Computed values

According to hybrid DFT (HSE06), a neutral interstitial boron atom in Mg14 Ni1 Sn1 (P-6m2) (32-atom cell, chemical potentials of the pure elements) (remark: doubtful: it includes the strain energy of another functional's geometry) has a defect formation enthalpy ΔH_f of 1.12 eV.

According to DFT (r2SCAN), B substituting for C in K2MgC2O6 (R-3m) (1 in 8) has a cell parameter a of 5.168 angstrom, a cell length c of 17.19 angstrom, a mean dopant-site bond length (CN = 3) of 1.360 angstrom and a volume change per atom of 0.604 %.

According to WC, the (100) surface of Ti5In2Sb (I4/mmm) (10.4 Å film) (remark: doubtful: it includes the strain energy of another functional's geometry) has a surface formation energy of 1.57 J/m2.

According to DFT (PBEsol), a (001)-oriented C2 Ti2 V1 surface (C2/m) (slab thickness = 16.6 Å) has a work function of 3.06 eV.

According to hybrid DFT (HSE06), a (100)-oriented Hf1 O6 Pb2 Ru1 surface (I4/m) (slab thickness = 5.6 Å) (remark: doubtful: the run may have ended in a false, metastable or unconverged electronic or spin state) has an IP of 5.61 eV.

At the hybrid DFT (HSE06) level, a neutral carbon monovacancy (site 2 of 4) in C6 Nb1 Ti5 (P2/m) (24-atom cell, chemical potentials of the pure elements) (remark: doubtful: it includes the strain energy of another functional's geometry) shows a defect formation enthalpy ΔH_f of 1.09 eV.

According to r²SCAN+D3(BJ), Mg substituting for Li (10-fold site) in Li4OBr2 (I4/mmm) (1 in 36) has a total spin moment per cell of 1 μB and a largest local magnetic moment (spin contribution) of 0.075 μB.

At the DFT (PBEsol) level, Pt1 Se1 (P4_2/m) shows an atomic volume of 19.5 A^3/atom.

At the DFT (r2SCAN) level, the (100) surface of Na2TlNbO4 (I-42m) (8.8 Å film) shows a CBM depth below vacuum of 3.45 eV.

According to r²SCAN+SOC, the (001) surface of HfGe (Fm-3m) (16.1 Å film) has a surface formation energy of 1.02 J/m2.

According to SevenNet-l3i5 (machine-learned potential), Co1 Li2 Mg1 N2 (R3m) (remark: not the ground state) has an atomic volume of 9.7 A^3/atom.

According to hybrid DFT (HSE06), a (001)-oriented Bi1 In1 S3 surface (Pnma) (slab thickness = 6.5 Å) has a surface formation energy of 0.08 J/m2.

At the HISS level, a nanosheet of Al1 Ga1 S1 Se1 (P-3m1) (N = 4 layers) shows a calculated lowest direct bandgap of 3.505 eV.

According to HSE06+D3, P1 S4 Sc1 (P-1) has a calculated band gap of 2.87 eV.

According to SevenNet-l3i5 (machine-learned potential), Nb1 Pd4 (I4/m) has a formation energy of -0.40 eV atom⁻¹.

At the mBEEF level, a (11-20)-oriented La1 O3 Sc1 surface (P-6m2) (slab thickness = 8.9 Å) shows an IP of 5.13 eV.

At the DFT (PBEsol) level, a (0001)-oriented Al2 Nb2 Ti3 surface (R-3m) (slab thickness = 20.0 Å) shows a N(E) within ~0.2 eV of E_F of 1.202 states/eV per atom.

At the DFT (r2SCAN) level, a (100)-oriented N4 Nb2 V1 Zr1 surface (Imm2) (slab thickness = 5.9 Å) shows a N(E) within ~0.2 eV of E_F of 0.603 states/eV per atom.

According to DFT (r2SCAN), antimony at the bismuth position in Bi1 Mn1 Nb1 O5 (P1) (1 in every 4 substituted) has a calculated largest gap near E_F of 2.278 eV and a calculated energy gap between occupied and unoccupied states of 2.278 eV.

According to r²SCAN+SOC, In1 Ni5 P1 (P4/mmm) (remark: doubtful: the average over energy may be far from the value at the Fermi level itself, and can even change the other way) has a N(E) within ~0.4 eV of E_F of 0.388 states/eV per atom.

At the DFT (PBEsol) level, a neutral carbon antisite on the boron site in B2 C1 Pu1 (R-3m) (calculated in a cell of 24 atoms) shows a N(E) within ~0.4 eV of E_F of 1.286 states/eV per atom, a degree of spin polarisation around E_F of 81.17 %, a total spin moment per cell of 27.95 μB and a largest local magnetic moment (spin contribution) of 4.268 μB.

At the DFT (PBEsol) level, HfNiGe2 (Pmn21) shows a N(E) within ~0.2 eV of E_F of 0.388 states/eV per atom.

At the EV93 level, Hg1 Mg4 Pb1 Se4 Te2 (Cm) shows a direction-averaged optical dielectric constant of 6.043 and a static refractive index n(0) averaged over directions of 2.458.

At the DFT (PBEsol) level, a (110) thin film of Al1 Co1 Fe4 (t ≈ 8 Å, outermost Al atoms replaced with In) shows a work function of 4.68 eV.